Calculated properties

Q: What does r2SCAN meta-GGA give for La3Rh4Al7 in C2/m?
A: The bulk resistivity times mean free path along the axis where the product is largest is 38.5 ×10⁻¹⁶ Ω m².

Task: estimate the r2SCAN meta-GGA result for MgNi2Zn in #139.
Answer: bulk resistivity times mean free path along the axis where the product is largest 16.0 ×10⁻¹⁶ Ω m²

Task: estimate the r2SCAN meta-GGA result for MgCu2Zn2 in #166.
Answer: bulk resistivity times mean free path along the axis where the product is largest 12.0 ×10⁻¹⁶ Ω m²

Q: What does r2SCAN meta-GGA give for HfFe4B in #191?
A: The bulk resistivity times mean free path along the axis where the product is largest is 15.2 ×10⁻¹⁶ Ω m² and the degree of transport spin polarisation is 36 %.

Task: estimate the r2SCAN meta-GGA result for MgNiCu4Zn2 in #123.
Answer: bulk resistivity times mean free path along the axis where the product is largest 8.70 ×10⁻¹⁶ Ω m²

Task: estimate the r2SCAN meta-GGA result for Ni2MnTe3 in #12.
Answer: bulk resistivity times mean free path along the axis where the product is largest 42.7 ×10⁻¹⁶ Ω m² and degree of transport spin polarisation 21 %

Q: What does r2SCAN meta-GGA give for Ti3Te in P21/m?
A: The bulk resistivity times mean free path along the axis where the product is largest is 44.8 ×10⁻¹⁶ Ω m².

Q: What does r2SCAN meta-GGA give for Pd2Zn in #139?
A: The bulk resistivity times mean free path along the axis where the product is largest is 10.3 ×10⁻¹⁶ Ω m².